Calculated properties

Calculations on hexagonal Sc3RuCoAl3Ga (P-6) with DFT (LDA) (remark: doubtful: it includes the strain energy of another functional's geometry) yield a mixing enthalpy with respect to P-6 Sc3RuCoGa4 and P-6 Sc3RuCoAl4 of -34.47 meV/atom.